First-principles data

compound & space group & theory & result \\
\hline
BiPd$_{4}$Pt$_{4}$S & I4/mmm, #139 & DFT-r2SCAN & density ρ 14.23 g/cm3; decomposition energy ΔE$_{d}$ (compound minus competing phases) 103 meV atom⁻¹; atomisation energy per atom 4.55 eV per atom; D(E$_{F}$) 0.72 per eV per atom \\
AgInTe$_{3}$Zn & Cm, #8 & HSE06 with spin-orbit coupling & HSE06 direct–fundamental gap difference including SOC 0.00 eV; HSE06 band gap reduction due to spin-orbit coupling 0.16 eV \\